Calculated properties

Q: What does RPBE//rev-vdW-DF2 give for the reaction SiH2OC(CH3)(CHC(CH3)(O))* → acac* + SiH2* on Ni/Si-terminated NiSi(010) (axes b < a < c) (acac: acetylacetonate) (remark: not checked against measurements)?
A: The energy change of the surface reaction, each species adsorbed on its own is -0.64 eV.

Q: What does RPBE//rev-vdW-DF2 give for an adlayer of CH<sub>3</sub> on Al-terminated γ-TiAl(110) (1.37 nm² cell) (remark: not checked against measurements; the surface itself rearranges; at best metastable in rev-vdW-DF2; lies above a mixture of thinner and denser layers in rev-vdW-DF2; may be far too high, as forms that rebuild the surface were set aside)?
A: The integral adsorption energy per adsorbate at 13.9 nm⁻² (negative if bound) is -0.78 eV.

Task: estimate the r2SCAN+rVV10//rev-vdW-DF2 result for (CH3)3CNH2 adsorbed on Mo(110) (remark: the same calculation in rev-vdW-DF2 missed its lab check).
Answer: adsorption energy ΔE<sub>ads</sub> (exothermic negative) -1.49 eV and ΔE<sub>f</sub> (vs. CH<sub>4</sub>(g), NH<sub>3</sub>(g), H<sub>2</sub>(g)) 1.44 eV

Q: What does PBEsol give for adsorbed O* on the (100) facet of cubic Cu in No. 225 (unreconstructed, with the step along [011], on the vicinal (9 -1 1) surface with terraces 11.4 Å wide, one O per 7.6 Å of step, with O in the terrace's middle, bonded to 4 Cu of the terrace) (remark: converged only to about 0.04 eV)?
A: The work function change relative to the clean surface is -0.05 eV.